Calculated properties

At the r2SCAN+D3(BJ) level, CuBr3 (C2/m) shows a mean distance d_avg of the 2 nearest atoms from the Br site of 2.498 Å.